Simulation summary

[r2SCAN+rVV10] one S atom on freestanding graphene with a single-ring hole passivated by 6 H atoms, one on each rim atom, at the landing position: maximum guest harmonic frequency in the rigid-sheet approximation = 402 cm^-1, harmonic frequency of the adsorbate's 2nd highest mode (frozen substrate) = 221 cm^-1, 3rd highest harmonic vibrational frequency of the guest (sheet fixed) = 190 cm^-1
[r2SCAN+rVV10] one N atom on free-standing graphene with a six-atom hole (one ring) whose 6 rim atoms are replaced by O, where it lands: maximum guest harmonic frequency in the rigid-sheet approximation = 1056 cm^-1, harmonic frequency of the adsorbate's 2nd highest mode (frozen substrate) = 782 cm^-1, 3rd highest harmonic vibrational frequency of the guest (sheet fixed) = 437 cm^-1